Simulation summary

With vdW-DF3-opt1, we obtain for a WSb2S(010) slab [C2/m] (7.9 Å thick layer) a work function of 4.52 eV.

With r2SCAN, we obtain for a thin (100)-oriented layer of Sc3SiN (thickness t ≈ 9 Å (ordered-cell indices), In substitution at the outermost Sc sites) a work function of 3.88 eV.

With LDA, we obtain for the (001) surface of YIr4Ga6 [I-42m] (9.2 Å film) a work function of 4.71 eV.

With r2SCAN, we obtain for a Fe6Co(11-20) slab [R-3] (15.7 Å thick layer) a work function of 4.31 eV.

With PBEsol, we obtain for a (110) film of TiPd2Sn (about 9 Å thick) a work function of 4.44 eV.

Calculations on a SrMgPt2Si2(10-10) slab [P-3m1] (11.0 Å thick layer) with HSE06 yield a work function of 4.46 eV.

Calculations on the (100) surface of CeIr2Sn2 [P4/nmm] (4.4 Å film) with r2SCAN yield a work function of 3.80 eV.

Calculations on an Au8InSn2(001) slab [C2/m] (12.9 Å thick layer) with PBEsol yield a work function of 4.54 eV.

With PBEsol, we obtain for the (111) surface of Rh6Al2B [Fm-3m] (9.0 Å film) a work function of 4.98 eV.

Calculations on a TiV2Ir(110) slab [Ama2] (3.9 Å thick layer) with r²SCAN+SOC yield a work function of 3.78 eV.

Calculations on the (001) surface of Y2RhAl4Ge2 [I4/mmm] (9.8 Å film) with r2SCAN (remark: doubtful) yield a work function of 2.55 eV.

With HSE06, we obtain for a (110) film of FeIr4Zn (about 8 Å thick, with Mn for the outermost Fe) a work function of 5.01 eV.